[DFT-HSE06] 3C-SiC (space group F-43m), F on C's site, net spin 1 μB at charge +2 and 0 μB at charge +1: transition level above valence band (+2/+1) = 1.26 eV, transition level below conduction band (+2/+1) = 0.97 eV
[DFT-HSE06] diamond-cubic Ge (space group Fd-3m), As on Ge's site next to Bi on Ge's site, net spin 0 μB at charge +2 and 1 μB at charge +1 (remark: one charge is never the lowest (negative U); the pair isn't bound at some charges): transition level above valence band (+2/+1) = 0.43 eV, transition level below conduction band (+2/+1) = 0.37 eV